Formula  Symmetry  System  Functional  Remark  Result
UGeTe  I4/mmm  (100) surface, 4.1 Å film  MACE-MPA-0 (machine-learned potential)  -  surface formation energy 0.76 J/m²
tetragonal Ga₃MgCa(100) slab  I4̄m2, #119  6.3 Å film  r2SCAN  doubtful: the cells may differ in a second way, such as a distortion that only some of them made, so their differences needn't come from the stated change  N(E) within ~0.2 eV of EF 0.660 states/eV per atom
tetragonal NiCo₃La₂Si₄  P4̄m2, #115  neutral Ni on the Co site (site 1 of 3), 30-atom cell, from the pure elements  PBEsol  -  E_form 0.02 eV
monoclinic CoPS(010) slab  P2₁/c, #14  13.4 Å film  HSE06  -  IP 5.35 eV
trigonal Sr₇Ba₂(0001) slab  P3̄m1, #164  12.3 Å film  HSE06  -  E_vac − EF 2.53 eV
monoclinic Ni₃Ca₂O₈(110) slab  C2/m, #12  10.0 Å film  HSE06  -  surface formation energy 1.15 J/m²
V2AlN  R-3m  neutral Al vacancy, 28-atom cell, from the pure elements  rMS-RPBEl  doubtful: it includes the strain energy of another functional's geometry  E_form 2.44 eV
tetragonal MgCa₄(110) slab  I4/m, #87  13.6 Å film  r2SCAN  -  mean nearest-neighbor separation 3.444 Å; slab thickness between the outermost nuclei 11.62 Å; smallest interatomic separation 3.426 Å